When LaPt intermetallic in Pnma, no. 62 is calculated with r²SCAN, the crystal density is 10.97 g/cm^3, the energy above the convex hull of competing phases is -72 meV/atom, the energy of cohesion is 6.07 eV per atom and the DOS at the Fermi level is 0.68 per eV per atom.
We ran r²SCAN on Y₂Cu₈InSn intermetallic in P4̄m2, no. 115 and found that its crystal density is 8.20 g/cm^3, its energy above the convex hull of competing phases is 66 meV/atom, its energy of cohesion is 4.01 eV per atom and its DOS at the Fermi level is 0.39 per eV per atom.
We ran r²SCAN on Al₃₈VN₃₉ (aluminum vanadium nitride) in P31m, no. 157 and found that its crystal density is 3.30 g/cm^3, its energy above the convex hull of competing phases is 38 meV/atom and its energy of cohesion is 5.79 eV per atom.
We ran r²SCAN on HgPt₄Te₃ (mercury platinum telluride) in Pm, no. 6 and found that its crystal density is 12.15 g/cm^3, its energy of cohesion is 3.99 eV per atom and its DOS at the Fermi level is 0.44 per eV per atom.
We ran r²SCAN+rVV10 on AgAlF₆ (silver aluminum fluoride) in C2/m, no. 12 and found that its crystal density is 3.41 g/cm^3, its energy above the convex hull of competing phases is 104 meV/atom and its energy of cohesion is 3.97 eV per atom.
We ran r²SCAN+rVV10 on Sn₂TeSe in Pmc2₁, no. 26 and found that its crystal density is 6.14 g/cm^3, its energy above the convex hull of competing phases is 22 meV/atom and its energy of cohesion is 3.36 eV per atom.
When Li₁₅Au₄ intermetallic in I4̄3d, no. 220 is calculated with r²SCAN, the crystal density is 4.76 g/cm^3, the energy above the convex hull of competing phases is -10 meV/atom, the energy of cohesion is 2.31 eV per atom and the DOS at the Fermi level is 0.27 per eV per atom.
We ran r²SCAN on zinc aluminate spinel and found that its crystal density is 4.62 g/cm^3, its energy above the convex hull of competing phases is -66 meV/atom and its energy of cohesion is 5.76 eV per atom. Experimentally, ZnAl2O4 (Fd-3m) has a density of 4.58 g/cm³ (spinel).
When Fe7Rh6 in R-3 is calculated with r²SCAN, the crystal density is 9.71 g/cm^3, the energy above the convex hull of competing phases is -1 meV/atom, the energy of cohesion is 5.24 eV per atom and the DOS at the Fermi level is 0.68 per eV per atom.
When BiFeO₄ (bismuth iron oxide) in P2/c, no. 13 is calculated with r²SCAN+U, the crystal density is 7.70 g/cm^3.
When Pt₂Cu₃Be₁₂Ge (platinum copper beryllium germanide) in Imm2, no. 44 is calculated with r²SCAN, the crystal density is 7.40 g/cm^3, the energy above the convex hull of competing phases is 81 meV/atom, the energy of cohesion is 4.30 eV per atom and the DOS at the Fermi level is 0.15 per eV per atom.
We ran r²SCAN+U on K2CuV2O6(O2) in Pc and found that its crystal density is 2.95 g/cm^3 and its energy above the convex hull of competing phases is 70 meV/atom.
When NaBeAs (sodium beryllium arsenide) in P4/nmm, no. 129 is calculated with r²SCAN, the crystal density is 3.44 g/cm^3, the energy above the convex hull of competing phases is 25 meV/atom and the energy of cohesion is 3.09 eV per atom. Experimentally, NaBeAs (Ni2In type, P63/mmc) has a density of 3.16 g/cm³ (directly measured density).
When Ta₃₁CuC₃₂ (tantalum copper carbide) in Pm3̄m, no. 221 (spin-unpolarized) is calculated with r²SCAN, the crystal density is 14.17 g/cm^3, the energy of cohesion is 8.34 eV per atom and the DOS at the Fermi level is 0.335 per eV per atom.
When BeSc₂CO₂ in P6₃mc, no. 186 is calculated with r²SCAN, the crystal density is 3.74 g/cm^3, the energy above the convex hull of competing phases is 116 meV/atom and the energy of cohesion is 6.50 eV per atom.
When Zr₃NiPt₂In₂Sb in Imm2, no. 44 is calculated with r²SCAN, the crystal density is 9.47 g/cm^3, the energy above the convex hull of competing phases is 33 meV/atom, the energy of cohesion is 5.38 eV per atom and the DOS at the Fermi level is 0.60 per eV per atom.